First-principles data

When an O atom (bonded to 2 In, 1 Ga and 1 Zn; 3.87 Å from the defect) at an O vacancy (charge +2; the missing O was bonded to 1 In, 1 Ga and 2 Zn; nearest metals Zn at 2.2 Å, In at 2.5 Å, Ga at 2.7 Å, Zn at 3.0 Å and In at 3.5 Å) in a-InGaZnO4 obtained at a quenching rate of 3 K ps⁻¹ is calculated with r²SCAN (remark: not checked against measurements; a learned potential made the glass; includes a lasting rearrangement of the glass; without the cell's charged background, about 0.2 eV higher per unit of positive charge; with the core hole its sign may differ), the initial-state O 1s binding-energy shift (relative to its element's mean in the defect-free film) is 0.40 eV and the initial-state O 1s binding-energy shift (relative to the same atom without the defect) is 0.09 eV.